Calculated properties

SiSn [P63mc], -2% biaxial strain in the (0001) plane | GFN1-xTB (tight binding) (remark: without LO-TO splitting) | highest optical phonon frequency at Γ 371 cm^-1